First-principles data

| crystal | symmetry | case | method | computed band gap E_g [eV] |
|---|---|---|---|---|
| Cd2Zn3Se4Te | Imm2, #44 | cell parameters taken from Mg2Zn3Se4Te | HSE06 | 1.63 |
| CuTi2As3 | P-4m2, #115 | cell parameters taken from CuHf2As3 | PBEsol+DMFT | 0.00 |